a-In-Ga-O (cation ratio In:Ga = 1:1), O atom (bonded to 1 In and 2 Ga at 1.84 to 2.09 Å), defect-free, melt-quenched sample 4
functional: r²SCAN with semicore states
remark: such values missed their lab check; a learned potential made the glass
quadrupole coupling C_Q of ¹⁷O: 5.72 MHz

InGaZnO4 (amorphous, quench rate = 270 K/ps), O atom (bonded to 2 In, 1 Ga and 1 Zn; 3.57 Å from the defect) at an O vacancy holding two H (charge +2; as one H on metal and a hydroxyl; the missing O was bonded to 1 In, 1 Ga and 2 Zn; nearest metals Ga at 1.8 Å, Zn at 2.1 Å, In at 2.3 Å, Zn at 2.5 Å and Zn at 3.3 Å)
functional: HSE06 on r²SCAN geometries
remark: such values missed their lab check; a learned potential made the glass
quadrupole coupling C_Q of ¹⁷O: 2.56 MHz

a-In–Ga–Zn–O with cation ratio In:Ga:Zn = 4:2:3, O atom (bonded to 2 In and 2 Zn at 1.95 to 2.19 Å), defect-free, melt-quenched sample 1
functional: LAK on r²SCAN geometries
remark: such values missed their lab check; a learned potential made the glass
quadrupole coupling C_Q of ¹⁷O: -2.15 MHz

a-In-Zn-O (cation ratio In:Zn = 5:1), O atom (bonded to 3 In; 3.81 Å from the defect) at interstitial H (charge +1; as a hydroxyl; nearest metals In at 2.5 Å, In at 2.6 Å, In at 2.7 Å, In at 2.9 Å and In at 3.0 Å)
functional: HSE06 on r²SCAN geometries
remark: such values missed their lab check; a learned potential made the glass
quadrupole coupling C_Q of ¹⁷O: 4.30 MHz

a-In–Ga–Zn–O with cation ratio In:Ga:Zn = 3:1:2, O atom (bonded to 3 In and 1 Zn at 2.02 to 2.28 Å), defect-free, melt-quenched sample 6
functional: r²SCAN with semicore states
remark: such values missed their lab check; a learned potential made the glass
quadrupole coupling C_Q of ¹⁷O: -1.96 MHz

a-In–Ga–Zn–O with cation ratio In:Ga:Zn = 1:3:6, O atom (bonded to 2 Ga and 1 Zn; 2.09 Å from the defect) at interstitial H (charge -1; as a hydroxyl; nearest metals Ga at 2.4 Å, Zn at 2.5 Å, Zn at 2.6 Å, Zn at 2.7 Å and Ga at 2.9 Å)
functional: r2SCAN
remark: such values missed their lab check; a learned potential made the glass; metals trap two of the electrons, and in HSE06 such forms are almost never as stable as charge +1; includes a lasting rearrangement of the glass
quadrupole coupling C_Q of ¹⁷O: 3.68 MHz
field-gradient asymmetry η: 0.45

a-In–Ga–Zn–O with cation ratio In:Ga:Zn = 5:1:6, O atom (bonded to 2 In and 2 Zn; 3.42 Å from the defect) at an O vacancy holding one H (charge -1; as H on metal; the missing O was bonded to 2 In and 2 Zn; nearest metals In at 1.6 Å, In at 1.9 Å, In at 2.5 Å, Zn at 2.5 Å and Zn at 2.8 Å)
functional: HSE06 on r²SCAN geometries
remark: such values missed their lab check; a learned potential made the glass; it may ionize in a larger cell; metals trap two of the electrons, and in HSE06 such forms are almost never as stable as charge +1; includes a lasting rearrangement of the glass
quadrupole coupling C_Q of ¹⁷O: 3.96 MHz

a-Ga-Zn-O (cation ratio Ga:Zn = 1:1), O atom (bonded to 2 Ga and 1 Zn; 3.81 Å from the defect) at interstitial H (charge +1; as a hydroxyl; nearest metals Ga at 2.4 Å, Ga at 2.4 Å, Ga at 2.9 Å, Ga at 3.1 Å and Ga at 3.7 Å)
functional: LAK on r²SCAN geometries
remark: such values missed their lab check; a learned potential made the glass
quadrupole coupling C_Q of ¹⁷O: 6.23 MHz

amorphous In2O3, O atom (bonded to 4 In; 3.43 Å from the defect) at interstitial H (charge +1; as a hydroxyl; nearest metals In at 2.6 Å, In at 2.7 Å, In at 2.8 Å, In at 2.9 Å and In at 3.1 Å)
functional: LAK on r²SCAN geometries
remark: such values missed their lab check; a learned potential made the glass
quadrupole coupling C_Q of ¹⁷O: 1.90 MHz

a-In–Ga–Zn–O with cation ratio In:Ga:Zn = 1:3:2, O atom (bonded to 1 In and 2 Zn at 1.92 to 2.01 Å), defect-free, melt-quenched sample 1
functional: r2SCAN
remark: such values missed their lab check; a learned potential made the glass
quadrupole coupling C_Q of ¹⁷O: 5.28 MHz
field-gradient asymmetry η: 0.59

a-In-Ga-O (cation ratio In:Ga = 2:1), O atom (bonded to 3 In and 1 Ga; 3.00 Å from the defect) at interstitial H (charge -1; as a hydroxyl; nearest metals Ga at 2.3 Å, In at 2.6 Å, Ga at 2.7 Å, In at 3.0 Å and Ga at 3.5 Å)
functional: HSE06 on r²SCAN geometries
remark: such values missed their lab check; a learned potential made the glass; it may ionize in a larger cell; metals trap two of the electrons, and in HSE06 such forms are almost never as stable as charge +1; includes a lasting rearrangement of the glass
quadrupole coupling C_Q of ¹⁷O: 1.54 MHz

a-In–Ga–Zn–O with cation ratio In:Ga:Zn = 2:1:1, O atom (bonded to 2 In and 2 Ga; 3.89 Å from the defect) at interstitial H (charge +1; as a hydroxyl; nearest metals In at 2.6 Å, Ga at 2.6 Å, In at 2.7 Å, Ga at 2.8 Å and In at 2.8 Å)
functional: r2SCAN
remark: such values missed their lab check; a learned potential made the glass
quadrupole coupling C_Q of ¹⁷O: 2.04 MHz
field-gradient asymmetry η: 0.56